First-principles data

compound  space group  case  functional  remark  result
amorphous multicomponent oxide with In, Ga and Zn cations in a mole ratio of 1:1:4  -  O atom (neighbours Ga at 1.86 Å (which has 4 O), Zn at 1.94 Å (4 O), In at 2.21 Å (5 O); 2.61 Å from the defect) at an O vacancy (charge +2; the missing O was bonded to 2 In and 2 Zn; nearest metals Zn at 2.4 Å, In at 2.4 Å, In at 2.4 Å, Zn at 2.9 Å and Zn at 3.4 Å)  r²SCAN with half a core hole  such values missed their lab check; a learned potential made the glass  O K-edge XAS onset shift vs. the same atom in the defect-free structure -0.53 eV; O K-edge XAS spectral centroid relative to that of the same atom in the absence of the defect -0.33 eV
breaking of the germanium-germanium bond in GeH2(OH)-GeH3 (a molecular model of germanium) by liquid water  -  direct pathway with no adduct intermediate, in pure water, 3 extra water molecules treated explicitly  ωB97M-V/C-PCM//B3LYP-D4  this method missed its lab check; the change with temperature is unreliable; ωB97M-V's barriers for Ge and SiGe are far above those from measured etch rates  log10 of the Eyring rate constant per bond (s⁻¹) in pure water at 80 °C -10.8; log10 of the Eyring rate constant per bond (s⁻¹) in pure water at 160 °C -7.8
amorphous indium zinc oxide with an atomic In:Zn ratio of 1:3  -  Zn atom (bonded to 4 O at 2.00 to 2.11 Å), non-defective cell, melt-quench realization 4  r²SCAN with semicore states  such values missed their lab check; a learned potential made the glass  C_Q(⁶⁷Zn) -18.8 MHz
amorphous indium gallium oxide with an atomic In:Ga ratio of 3:1  -  O atom (bonded to 2 In and 1 Ga; 3.11 Å from the defect) at interstitial H (charge -1; as a hydroxyl; nearest metals Ga at 2.5 Å, In at 2.6 Å, In at 2.9 Å, Ga at 3.0 Å and In at 3.1 Å)  DFT (r2SCAN)  such values missed their lab check; a learned potential made the glass; metals trap two of the electrons, and in HSE06 such forms are almost never as stable as charge +1  ¹⁷O quadrupolar coupling constant C_Q 6.03 MHz; quadrupole asymmetry parameter η 0.40
second intermediate in the aqueous cleavage of the Si-N bond of Si(NH2)3-NH2 (a cluster model of silicon nitride) by water (helped by ethylenediamine)  -  3 further explicit waters, etchant at 1 mol/L, associative path; at this point: adduct  B3LYP-D4/C-PCM  -  silicon–nitrogen separation along the bond to the leaving group 2.132 Å; Si–O bond distance (new bond) 1.678 Å; new bond–leaving group bond angle 82 deg
AuCaIn  Pnma  r2SCAN-relaxed structure, b < a < c  PBEsol + Boltzmann transport with a constant mean free path  the same calculation in r2SCAN missed its lab check  ordinary Hall coefficient for B ∥ a and ω_cτ ≪ 1 at 295 K (R_H < 0 for electrons) 1.08 ×10⁻¹⁰ m³/C; ordinary low-field Hall coefficient R_H for B ∥ b at 295 K (negative for electrons) -4.36 ×10⁻¹⁰ m³/C; 295 K low-field ordinary Hall coefficient (B along c, electrons negative, holes positive) -2.57 ×10⁻¹⁰ m³/C; 295 K ordinary Hall coeff. (low field, avg. over directions, − for electrons, + for holes) -1.95 ×10⁻¹⁰ m³/C
SiCl(ads) on Mo(321)  -  slab area 1.11 × 10⁻¹⁴ cm² per cell  RPBE//rev-vdW-DF2  at best metastable in rev-vdW-DF2  Ē_f per adsorbate (θ = 0.9 nm⁻², zero of energy: SiH4(g), HCl(g), H2(g)) -2.33 eV; Ē_f per adsorbate (θ = 2.7 nm⁻², zero of energy: SiH4(g), HCl(g), H2(g)) -2.27 eV; Ē_f per adsorbate (θ = 3.6 nm⁻², zero of energy: SiH4(g), HCl(g), H2(g)) -2.12 eV; Ē_f per adsorbate (θ = 5.4 nm⁻², zero of energy: SiH4(g), HCl(g), H2(g)) -2.02 eV; Ē_f per adsorbate (θ = 10.8 nm⁻², zero of energy: SiH4(g), HCl(g), H2(g)) -1.22 eV
gaseous InCl2(dmae)  -  name: dichloro(2-dimethylaminoethoxo)indium  binary-encounter-Bethe (BEB) theory on Hartree-Fock orbitals with an ωB97M-V threshold  not checked against measurements  maximum total electron-impact ionization cross section 22.5 Å²; energy of the electron-impact ionisation cross-section maximum 80 eV
bare Ru(0001) surface  -  reaction [C4H9N]H* + HfCl4 → [C4H9N]HfCl3* + HCl at a full inhibitor layer of butylamine (bound by BuNH2 → C4H10N* + ½ H2; 2.5 per nm²), cell footprint 1.57 nm², gas pressure set to 10 Pa  transition-state theory on r²SCAN+rVV10  not checked against measurements; from a constrained structure, not a true saddle; the products lie above the transition state; with estimated vibrations  log10(ν / s⁻¹) of the reaction out of the adsorbed state at 250 °C 13.1; base-10 logarithm of the unimolecular rate constant from the adsorbed state in s⁻¹ at 250 °C -3.2
gas-phase dissociation ReMe → Re + CH3  -  -  PBE0-D3(BJ)//ωB97X-D3(BJ)  not checked against measurements  bond strength (BDE, 0 K) 2.19 eV
N_O in amorphous In-Ga oxide (In:Ga = 1:1)  -  O site, originally CN = 4 with r(Ga–O) = 1.98, 2.04 Å and r(In–O) = 2.16, 2.54 Å  DFT (r2SCAN)  a learned potential made the glass; not checked against measurements, and a related check on crystals missed; one site in one model  reaction energy for filling the oxygen vacancy with ½N2 (charge state 0 → -1, Fermi level at the CBM, negative if favorable) -0.38 eV; reaction energy for filling the oxygen vacancy with ½N2 (charge state +2 → -1, Fermi level at the CBM, negative if favorable) -0.27 eV
a-Si3N4 with 4.3 NH2/nm² and 4.3 NH/nm²  -  reaction N-H* + Ru(PhEt)(Et-chd) → N-Ru(Et-chd)(PhEt·H)* (Ru(PhEt)(Et-chd) = (1-ethyl-1,4-cyclohexadiene)(ethylbenzene)ruthenium) at a full inhibitor layer of acetic acid (bound by AcOH + NH2* → C2H3O2* + NH3; 4.3 per nm²), less one molecule per cell,, 1.16 nm² of surface per supercell  optB88-vdW//r²SCAN+rVV10  not checked against measurements; a spectator ligand has slipped on or left its metal; an unconfirmed saddle; crowded by its periodic images; its edge-sharing tetrahedra may be unusually reactive; one patch of a glass that a learned potential made; the slab has a lower form  activation energy from the adsorbed state 2.63 eV
amorphous InGaZnO4  -  Zn atom (bonded to 4 O; 3.85 Å from the defect) at an O vacancy holding one H (charge -1; as H on metal; the missing O was bonded to 3 In and 1 Zn; nearest metals In at 2.1 Å, Zn at 2.3 Å, In at 2.5 Å, In at 2.8 Å and Ga at 3.0 Å)  DFT (r2SCAN)  such values missed their lab check; a learned potential made the glass; it may ionize in a larger cell; metals trap two of the electrons, and in HSE06 such forms are almost never as stable as charge +1; includes a lasting rearrangement of the glass  C_Q(⁶⁷Zn) -25.3 MHz; quadrupole asymmetry parameter η 0.66
a-HfAl2O5  -  reaction Al-O + H2O → Al-OH + H-O of one molecule with one Al-O bond, at one 1.71 Å bond between the attacked Al (bonded to 4 O) and the leaving O (bonded to 2 Al and 1 Hf, at 123° and 128° to the bond), selected for its low transition state  transition-state theory on r²SCAN+rVV10  not checked against measurements; a learned potential made the glass; other bonds change too; the search is unsure in glasses with a metal; the attacked bond doesn't fully break; no tunnelling or back reaction  log10(k/s⁻¹) at 400 °C, with the molecule already next to the bond 9.7; lg r at 400 °C (reaction frequency r per bond in s⁻¹, gas uptake equilibrated at 1 bar) 4.1; log10(k/s⁻¹) at 900 °C, with the molecule already next to the bond 11.2; lg r at 900 °C (reaction frequency r per bond in s⁻¹, gas uptake equilibrated at 1 bar) 4.3
iridium dioxide (IrO2)  P42/mnm  fluorine trapped by the iridium vacancy, F environment: 2 Ir + 1 O, off-lattice host O  DFT (r2SCAN)  rough, from a coarse k-mesh  V_rel 1.3 Å³
a-HfO2 (6.7 OH/nm²)  -  tetrakis(dimethylamido)hafnium adsorbed on a full inhibitor layer of butylamine (bound by BuNH2 + OH* → C4H10N* + H2O; 4.2 per nm²), less one molecule per cell,, cell footprint 1.19 nm², gas pressure set to 10 Pa  transition-state theory on ωB97M-V//r²SCAN+rVV10  not checked against measurements; one patch of a glass that a learned potential made; the adsorbed precursor has a lower state, perhaps behind a barrier; with estimated vibrations  lg θ_eq for molecular adsorption at 250 °C, with no reactions considered -6.8
beryllium (Be)  P63/mmc  shear displacement of 1/3[2-1-10] across the (0001) slip plane  DFT (r2SCAN)  -  modulus of the Burgers vector for this slip 2.262 Å
amorphous indium gallium oxide with an atomic In:Ga ratio of 2:1  -  Ga atom (bonded to 4 O at 1.83 to 1.85 Å), non-defective cell, melt-quench realization 1  DFT (r2SCAN)  such values missed their lab check; a learned potential made the glass  ⁷¹Ga quadrupole coupling constant (C_Q) -9.3 MHz; quadrupole asymmetry parameter η 0.79
amorphous In-Ga-Zn oxide (In:Ga:Zn = 1:3:2)  -  O atom (bonded to 1 In, 2 Ga and 1 Zn; 3.75 Å from the defect) at interstitial H (charge +1; as a hydroxyl; nearest metals Zn at 2.4 Å, Zn at 2.5 Å, Ga at 2.6 Å, Zn at 2.7 Å and In at 2.7 Å)  LAK on r²SCAN geometries  such values missed their lab check; a learned potential made the glass  ¹⁷O quadrupolar coupling constant C_Q -1.50 MHz
amorphous In-Ga-Zn oxide (In:Ga:Zn = 2:1:2)  -  O atom (bonded to 1 In and 3 Zn; 2.78 Å from the defect) at interstitial H (charge -1; as H on metal; nearest metals Zn at 1.7 Å, Zn at 1.7 Å, In at 2.7 Å, In at 3.2 Å and Zn at 3.4 Å)  DFT (r2SCAN)  such values missed their lab check; a learned potential made the glass; usually not the lowest form at this charge; the sign means little, as η is near 1  ¹⁷O quadrupolar coupling constant C_Q 2.35 MHz; quadrupole asymmetry parameter η 0.97
hydroxylated m-ZrO2(-111) (4.5 bridging OH nm⁻²) after exchange of 3.0 OH nm⁻² for F  -  reaction OH(surface) + 1/2 F2(g) → F(surface) + 1/2 O2(g) + 1/2 H2(g), periodic surface cell, 1.33 nm² in area  r²SCAN+rVV10  not checked against measurements  average reaction energy from zero to this coverage -0.86 eV
gaseous Ru(C4H6)⁻  -  anion of: (butadiene)ruthenium  ωB97M-V//ωB97X-D3(BJ)  -  ground state multiplicity M 2
gaseous Nb(NH2)5⁻  -  doublet, anion of: pentaamidoniobium  ωB97X-D3(BJ)  -  q_Hirshfeld(Nb) 0.65 e; least positive Hirshfeld partial charge on an amido (NH2) ligand -0.34 e; max q_Hirshfeld(NH2 ligand) -0.30 e; Hirshfeld spin population on the Nb atom 0.82; lowest spin population on any coordinated NH2 group from Hirshfeld analysis 0.00; max. Hirshfeld spin on one NH2 ligand 0.04
SiF4/fluorinated β-Ga2O3(010) (F_t 2.9 nm⁻², F_br 8.7 nm⁻²)  -  adsorbed as the whole molecule, 0.73 per square nanometre  r²SCAN+rVV10  the surface is metastable, as it has a lower form  shortest interfacial F-Ga bond, adsorbate F to substrate Ga 2.15 Å; largest Si-F bond length change, adsorbed minus free molecule 0.050 Å